{"compound": "Si2N2O", "system": "O recoil, sinoite structure, axes c < b < a, bonded to 2 Si, 200-atom cell at 0 K, kicked along [-0.15 1 0.99], 64° from pointing at a bonded neighbour, on a line that passes 0.7 Å from the O atom 3.3 Å ahead, one trajectory after a recoil of 15.7 eV", "method": "r2SCAN molecular dynamics", "distance of the struck atom from its site (at 28.48 fs) [Å]": 2.48, "distance of the struck atom from its site (at 41.82 fs) [Å]": 2.91, "distance of the struck atom from its site (at 62.89 fs) [Å]": 3.39, "distance of the struck atom from its site (at 93.68 fs) [Å]": 3.16, "distance of the struck atom from its site (at 138.55 fs) [Å]": 2.82, "distance of the struck atom from its site (at 209.64 fs) [Å]": 2.67}
{"compound": "a-HfO2 (6.7 F/nm²)", "system": "intact adsorbed hexafluoroacetylacetone (enol), coverage 0.84 per nm²", "method": "r2SCAN on r2SCAN+rVV10 geometries", "remark": "one small patch, and a learned potential made the glass; the surface is metastable, as it has a lower form; a bond of the surface opens", "shift of the vacuum level by the adsorbate (relative to the adsorbate-free surface) [eV]": 0.25}
{"compound": "lateral Hf transport along the coincidence interface of the (111) face of Cu with the Si-terminated (111) face of 3C-SiC", "system": "matched at 13:9 surface cells, rotated by 13.9°, SiC strained by -1.4% and -1.4%", "method": "DFT-r2SCAN", "remark": "this method missed its lab check; an idealized interface", "segregation energy from its most stable site in bulk Cu (negative if bound) [eV]": -0.94}
{"compound": "alpha-Al2O3", "space_group": "R-3c", "system": "vacancy–hafnium defect pair (VAl–HfAl), charge +1, spin 3/2, about C1 symmetry, nucleus: O with 3 Al at 1.87 to 1.95 Å, with the most spin", "method": "DD-PBE0 on HSE06 geometries", "remark": "the ground state is unsure", "isotropic ¹⁷O hyperfine coupling a [MHz]": -18.9, "axial ¹⁷O hyperfine coupling b (A∥ = a + 2b) [MHz]": -42.6, "quadrupole coupling eQVzz/h of ¹⁷O [MHz]": -13.9, "net spin on the atom (in its Voronoi cell) [electrons]": 0.835}